First-principles data

## As<sub>4</sub>Ca<sub>2</sub>In<sub>2</sub>Sr [C2/m]
HSE results
average distance from Sr to its 5 nearest neighbors: 3.175 Å
average distance from Ca to its 5 nearest neighbors: 3.014 Å